DFT results

Mo2GeSi3 (P4mm), (110) surface, 9.1 Å film; mBEEF; work function 4.30 eV